When a dilute As solute in MnFeSi2 (P21) is calculated with DFT-r2SCAN, the E_sol(As) is 0.81 eV, the heat of solution of arsenic at its solubility limit is 1.22 eV, the lattice volume change per dissolved arsenic atom is 2.5 Å^3 and the change in heat of solution ΔH_sol on going from the elemental reference to saturation is 0.41 eV.
We ran DFT-r2SCAN on a dilute As solute in Zr2GeN (P63/mmc) and found that its E_sol(As) is -0.74 eV, its heat of solution of arsenic at its solubility limit is 0.47 eV and its lattice volume change per dissolved arsenic atom is -1.8 Å^3.
When a dilute As solute in TiIrSi (Pnma) is calculated with DFT-r2SCAN, the E_sol(As) is -0.54 eV, the heat of solution of arsenic at its solubility limit is 0.44 eV and the lattice volume change per dissolved arsenic atom is 2.1 Å^3.